Sc₂Ge₂Se₅ [P3̄m1] by GLLB-SC => hole mass (harmonic mean over directions) 0.456 m_e
Mg2SnO3 [P-3m1] by PBEsol => hole mass (harmonic mean over directions) 0.981 m_e
CdZnSi₂O₆ [R3] by PBEsol (remark: doubtful) => hole mass (harmonic mean over directions) 2.041 m_e
Pb₂Zn₂S₃Se [P3m1] by PBEsol => hole mass (harmonic mean over directions) 0.674 m_e
SiGe [R3̄m], +1.5% uniaxial strain along [0001], other dimensions held by revPBE => hole mass (harmonic mean over directions) 0.151 m_e
zincblende CdS by r2SCAN => hole mass (harmonic mean over directions) 0.350 m_e, highest zone-centre vibration of the computed cell 286.5 cm⁻¹; vs measured: CdS (P63mc): hole mass = 0.8 m_e (300 K)
Al₃B₅N₈ [Pmm2], at 2 GPa by r2SCAN (remark: doubtful) => hole mass (harmonic mean over directions) 1.252 m_e
MgZn3S3Se [R3m], +1.5% uniaxial strain along [1-100], other dimensions held by mBJ => hole mass (harmonic mean over directions) 0.591 m_e
Cd2Zn3S4Se [R3m] by r2SCAN => hole mass (harmonic mean over directions) 0.370 m_e
SnGe2N4 [Imma], +1.5% biaxial strain in the (001) plane by PBE (remark: doubtful: the gap is so narrow that the bands may be inverted) => hole mass (harmonic mean over directions) 0.724 m_e
MgPbZnS₃ [Imm2] by GLLB-SC => hole mass (harmonic mean over directions) 0.367 m_e
cubic TiO₂ [Fm3̄m] by PBEsol => hole mass (harmonic mean over directions) 0.565 m_e, shear modulus (Hill average) 90.23 GPa, Young's modulus (Hill average) 243.8 GPa, elastic constant C11 635.9 GPa, elastic constant C12 90.52 GPa; vs measured: TiO2 (P42/mnm): shear modulus = 111.5 GPa (polycrystal, 298 K, density 4250 kg/m3, read from graph); TiO2 (anatase, I41/amd): hole mass = 0.8 m_e; TiO2 (rutile, P42/mnm): Young's modulus = 290 GPa
Ga₅P₃As₂ [R3m], -3% uniaxial strain along [1-100] by vdW-DF2 => hole mass (harmonic mean over directions) 0.130 m_e
LiBPbO₄ [I4̄] by LDA => hole mass (harmonic mean over directions) 2.603 m_e
Ga2AlP3 [P63mc] by RPBE+D3 => hole mass (harmonic mean over directions) 0.302 m_e
Sc₂InN₃ [P3̄m1], -2% uniaxial strain along [0001] by r²SCAN+D3(BJ) (remark: doubtful) => hole mass (harmonic mean over directions) 0.584 m_e